When ScTe2 (C2/m) is calculated with r2SCAN meta-GGA, the mean atomic volume is 27.5 Å^3/atom.

When Pt5Ag (Cmmm) is calculated with r2SCAN meta-GGA, the mean atomic volume is 15.5 Å^3/atom.

When Rh4Cr (I4/m) is calculated with AM05, the mean atomic volume is 13.0 Å^3/atom.

When Nb2FeMn (Fm-3m) is calculated with r2SCAN meta-GGA, the mean atomic volume is 14.4 Å^3/atom.